Simulation summary

crystal  symmetry  system  experiment  method  remark  calculated E_gap [eV]
beryllium tungsten nitride (Be3WN4)  Pmn21  -  -  HSE06  -  4.2
silver copper gallium oxide (AgCu2Ga3O6)  P-3m1  -  -  HSE06  -  1.8
Ba8 F23 Li6 N1 Zn2  I4/mmm  -  -  HSE06  -  4.3
Ta4O9  C2/c  -  -  HSE06  -  1.4
KAl4O2N3  P-4m2  -  -  HSE06  -  5.2
Mg3ZnN2F2  Imm2  -  -  HSE06  -  2.9
SnO2  P21/c  -  SnO2 (tetragonal): band gap = 3.6 eV (bulk value)  G0W0 with spin-orbit coupling  -  3.6
Li4Ra3Bi4  Immm  -  -  HSE06  -  0.0
CaNb2O6  Pnma  -  -  HSE06  -  4.7
NdTaO4  I222  -  -  HSE06  4f levels left out  6.0
I2 O3 Pb4  Pbam  -  -  r²SCAN+rVV10  -  1.7
cesium copper titanium oxide (Cs3CuTi2O6)  P1  -  -  HSE06  -  4.4
Mn3Bi intermetallic  Pmmn  -  -  r²SCAN  -  0.0
beryllium telluride (BeTe)  P63mc  -  BeTe (F-43m): band gap = 2.8 eV (indirect)  HSE06 with spin-orbit coupling  -  2.5
LiWIn26P26  F-43m  -  -  r²SCAN+rVV10  -  0.2
barium calcium mercury bromide (Ba7Ca16HgBr48)  P31m  no spin  -  r²SCAN0  -  4.3
Ag1 Se7 Si1 Y3  P63  -  -  r²SCAN+rVV10  -  1.9
pyrochlore Yb2Ge2O7  -  -  -  r²SCAN  -  0.8
rhenium technetium carbide (Re3TcC2)  Pmc21  -  -  r²SCAN  -  0.0
AgAuZn2  Fm-3m  -  -  r²SCAN  -  0.0
rock salt CaS  -  -  band gap = 4.43 eV (NaCl type, single crystal, 2 K, indirect, X conduction band to Γ valence band)  HSE06  -  3.4
scandium titanium carbide (Sc3TiC2)  P-3m1  -  -  r²SCAN  -  0.0
Rb2CdZn5O7  Pmn21  -  -  HSE06  -  2.2
Ge1 Mg1 S2  R-3m  -  -  r²SCAN  -  1.3